palmierite-type strontium orthovanadate, strontium-site rhodium (10-fold site), sublattice concentration 1/6
functional: DSH
remark: doubtful: differences from other cells or methods may come from unequal k-meshes, smearings or other settings
largest single-site spin moment (m_max): 2.409 μB

BaMnP₂Se₈ [P-3], (11-20) facet, 9.1 Å thin film
functional: r2SCAN
largest single-site spin moment (m_max): 3.793 μB

PdCoGe [P-62m], cobalt-site iron, sublattice concentration 1/9
functional: r2SCAN
remark: not the ground state
largest single-site spin moment (m_max): 3.138 μB

NaSrVF₆ [P312]
functional: PBEsol
largest single-site spin moment (m_max): 1.609 μB